Calculated properties

Calculations on a slab model of the orthorhombic Pca21 HfO₂ (001) surface (free-standing, 4 cation layers) (polar axis along c, 2 H₂O adsorbed on each surface per 26 Å² cell) with one-shot HSE06 on r²SCAN+rVV10 orbitals and geometries (remark: not checked against measurements; it may have no barrier to the lower form; sensitive to the arrangement of H; only metastable; the k-mesh can miss a band edge) yield an IE (positive polar face) of 5.06 eV, an ionization energy (IE) at the face with negative polarization charge of 5.78 eV, an EA of the positively polarized surface of 0.70 eV, an EA (negative polar face) of 1.42 eV and a calculated bandgap (counting any surface states) of 4.36 eV.

Calculations on a slab model of the orthorhombic Pca21 Hf₀.₅Zr₀.₅O₂ (011) surface (free-standing, 6 cation layers) (polar c axis, alternating Hf/Zr planes, 1 × (F⁻ added to the positive face, O → F on the negative face) per 37 Å² surface cell) with r²SCAN+rVV10 (remark: the same calculation in HSE06 missed its lab check; the k-mesh can miss a band edge) yield an E_vac − E_VBM(bulk) at the positive polar surface of 8.53 eV and an ionisation potential from the bulk valence band maximum at the negatively polarised face of 6.64 eV.

With HSE06 on r²SCAN+rVV10 geometries, we obtain for a free-standing ZrO₂ slab (parent phase: tetragonal P42/nmc, orientation: (110), cation layers: 2) (indices defined for lattice constants 3.6, 3.6, 5.2 Å, nothing adsorbed, not allowed to lower its symmetry) (remark: not checked against measurements; keeps its phase only while its symmetry is held; the k-mesh can miss a band edge) a mean IE of the two faces of 6.76 eV, an electron affinity E_vac − EC (avg. of both sides) of 3.29 eV and a calculated bandgap (counting any surface states) of 3.47 eV.